DFT results

Task: estimate the ωB97M-V//PBE0-D3(BJ) result for the gas-phase reaction In(dmap) + H2O → In(OH) + Hdmap (dmap: 1-dimethylamino-2-propoxo) (remark: not checked against measurements; the saddle lies below the separated products; the reactants first form a complex; the barrier from the reactants' complex may be much higher).
Answer: one-step barrier height in enthalpy at 298 K with respect to the free reactants -38.6 kJ/mol, Gibbs free energy of activation at 298 K and 1 bar (one step, relative to separated reactants) 9 kJ/mol, Gibbs free energy of activation at 500 K and 1 bar (one step, relative to separated reactants) 41 kJ/mol and Gibbs free energy of activation at 700 K and 1 bar (one step, relative to separated reactants) 73 kJ/mol

Q: What does rev-vdW-DF2 give for the band of the rock of CH3 bonded to Si (mixed with the wag of SiH2 bonded to C and Ge; 2 modes per cell) at the reacting site after the step SiH3CH3(g) → SiH2CH3* + H* (at neighbouring atoms of two dimers in one row (bare Ge and bare Ge)) on clean Si(001)-(2×1) surface (simulation cell of 2.4 nm²) (remark: not checked against measurements; the product may have lower forms)?
A: The IR intensity per cell with the field normal to the surface is 87 km/mol.

Q: What does RPBE//rev-vdW-DF2 give for the reaction RhF6* + B* → RhF5* + BF* on Rh(111) (remark: this method puts whole depositions too far uphill)?
A: The reaction energy for separately adsorbed reactants and products is -2.88 eV.

Q: What does a collision-limit estimate on CCSD(T)//PBE0-D3(BJ) give for the gas-phase reaction SeCl(SH) → SeCl + SH (remark: not checked against measurements)?
A: The maximum possible log10 k∞ at 200 °C, k∞ in s⁻¹ is -8.8, the maximum possible log10 k∞ at 300 °C, k∞ in s⁻¹ is -4.4 and the maximum possible log10 k∞ at 400 °C, k∞ in s⁻¹ is -1.3.